Computed values

Boltzmann equation in r2SCAN, with K's mass set to 9.8 predicts that KYBeF6 (P21/m, no. 11) (temperature: 300, mass of: K, mass: 9.8) has a r2SCAN Boltzmann-transport lattice thermal conductivity κ_lat at 300 K, averaged over x, y and z, with the mass of one element artificially changed of 1.38 W/(m K), a lattice thermal conductivity along the most conductive direction at 300 K (BTE, r2SCAN, atomic mass of one element changed) of 1.73 W/(m K), a lattice thermal conductivity along the least conductive direction at 300 K (BTE, r2SCAN, one element's atomic mass modified) of 1.07 W/(m K), a ratio of κph along the most conductive direction to that along the least conductive at 300 K with one element assigned a different mass (Boltzmann transport, r²SCAN meta-GGA) of 1.62, an isotopically pure average lattice thermal conductivity at 300 K (r2SCAN, BTE, one element's mass changed) of 1.38 W/(m K) and a mean phonon Γ/ω at 300 K (r2SCAN BTE, atomic mass of one species altered) of 7.19 %.
Boltzmann equation in r2SCAN+rVV10, with Br's mass set to 127.6 gives Ba4Se3Br (I4/mmm, no. 139) (temperature: 300, grain: 20, mass of: Br, mass: 127.6) (remark: without scattering by electrons; metallic, and in good metals electrons carry most of the heat; the lattice part leaves out scattering by electrons, so may be too high) a r2SCAN Boltzmann-transport lattice thermal conductivity κ_lat at 300 K, averaged over x, y and z, with the mass of one element artificially changed of 8.77 W/(m K), a lattice thermal conductivity along the most conductive direction at 300 K (BTE, r2SCAN, atomic mass of one element changed) of 9.42 W/(m K), a lattice thermal conductivity along the least conductive direction at 300 K (BTE, r2SCAN, one element's atomic mass modified) of 7.48 W/(m K), a ratio of κph along the most conductive direction to that along the least conductive at 300 K with one element assigned a different mass (Boltzmann transport, r²SCAN meta-GGA) of 1.26, an isotopically pure average lattice thermal conductivity at 300 K (r2SCAN, BTE, one element's mass changed) of 8.91 W/(m K) and a κph,a (300 K, r2SCAN BTE, modified mass for one atomic species) of 9.42 W/(m K).